First-principles data

Ca₄MgCo₃S₈ (Fmm2, no. 42)
functional: r2SCAN
remark: doubtful: the reference from which the result counts may be unsound
mixing enthalpy with respect to Pmmn CaMgS₂ and Pmmn CaCoS₂: -4.873 meV/atom